## Cl at the [1-10]-tilt Σ3 (112) coherent twin boundary in body-centered cubic W, substitutional at W site, 8.13 solute atoms/nm²
r2SCAN results
remark: the solute changed the boundary's structure
shortest Cl-W distance: 2.47 Å
shortest Cl-Cl distance: 2.74 Å
Bader charge of the Cl solute: -0.75 e
expansion normal to the boundary, relative to the clean one: 0.01 Å